First-principles data

| Compound | System | Method | Largest principal self-force constant with all other atoms frozen [eV/Å²] | on-site IFC (intermediate axis, other atoms fixed) [eV/Å²] | on-site force constant along the softest direction (all other atoms fixed) [eV/Å²] |
|---|---|---|---|---|---|
| aluminum nitride (AlN) | P substituting for Al, charge 0, C3v symmetry, atom: the defect's P, with 3 N as neighbours | r²SCAN | 25.9 | 18.8 | 18.6 |